formula	symmetry	functional	G [GPa]	E-modulus [GPa]	measured
Sn₁₂Au₄La	Im3̄, #204	r²SCAN	28	75	-
GaIn₂Ba₈	C2/m, #12	PBEsol	10	25	-
Al₂Co₃Fe	P4/mmm, #123	r²SCAN	124	306	-
Al₅Ti₂Sc	I4/mmm, #139	r²SCAN	81	193	-
SnGaAgS₄	I4̄, #82	r²SCAN+rVV10	17	43	-
Os₃Mo	P6₃/mmc, #194	r²SCAN	224	564	-
Cu3ZnW4O16	P1	r²SCAN+U	56	147	-
Zn₂CdMgSe₄	I4̄2m, #121	r²SCAN+rVV10	21	56	-
Ga₂Si₂O₇	P1̄, #2	r²SCAN	72	185	-
Mg3In2Se6	C2/m	r²SCAN	34	83	-
In₂NaAs₂	C2/m, #12	r²SCAN+rVV10	14	38	-
Zr3Ti2Ga3	P63/mcm	r²SCAN	76	188	-
BeSiAsP	Cc	r²SCAN+rVV10	70	168	-
NbTi₃O₈	P2/m, #10	r²SCAN	107	276	-
Sr4LaTe5	I4/mmm	r²SCAN+rVV10	25	62	-
GaFeBi₂O₆	R3, #146	r²SCAN+U	40	107	-
GaCa₂GeN	P2₁/m, #11	r²SCAN	43	104	-
SnHf₂	Pnma, #62	r²SCAN	57	148	-
Ta₃Si	P4₂/n, #86	r²SCAN	96	251	-
Zr3RuO	Pnma	r²SCAN	74	193	-
Li₃H₂	R3̄m, #166	r²SCAN+rVV10	17	43	-
BaHgS2	Pmc21	r²SCAN+rVV10	20	51	-
GaV₅C₂	Immm, #71	r²SCAN+rVV10	116	300	-
IrTh₃Te₂	C2/m, #12	r²SCAN	34	87	-
CrAl₆Ca₄O₁₆	I4̄, #82	r²SCAN	33	86	-
TCP	R3̄m, #166	r²SCAN	49	129	Ca3(PO4)2 (hexagonal, R3c): Young's modulus 100 GPa (ceramic)
In₂Ti₂N	P6₃/mmc, #194	r²SCAN	59	151	-
PdTiZr	Amm2, #38	r²SCAN	46	123	-
VTiO₃	R3c, #161	r²SCAN	87	231	-
Dy3CrO6	R-3	r²SCAN	67	176	-
Bi₄Te₂S	R3̄m, #166	LDA	25	63	-
Ba5In4Te4S7	Imm2	r²SCAN+rVV10	17	44	-